Calculated properties

DFT (r2SCAN) predicts that the (010) surface of LuFe4Ge2 (space group Pnnm) has a WF of 3.62 eV. DFT (r2SCAN) gives the (010) surface of BaMg5Sn2 (space group Immm) a WF of 2.95 eV. Experimentally, V (bcc, Im-3m) has a work function of 4.3 eV (photoelectric emission). DFT (r2SCAN) gives the (310) surface of bcc V a WF of 3.85 eV. DFT (r2SCAN) gives the (312) surface of TiW7 (space group P4/mmm, no. 123) a WF of 4.18 eV. DFT (r2SCAN) predicts that the (001) surface of Sc3Ga4 (space group Immm, no. 71) has a WF of 2.68 eV. DFT (r2SCAN) predicts that the (131) surface of LaPtGe2 (space group Cmcm) has a WF of 3.86 eV. DFT (r2SCAN) predicts that the (310) surface of ordered Zr0.8Ti0.2N (space group I4/m, no. 87) has a WF of 2.21 eV. DFT (r2SCAN) gives the (112) surface of YCu2Si2 (space group I4/mmm, no. 139) a WF of 4.37 eV.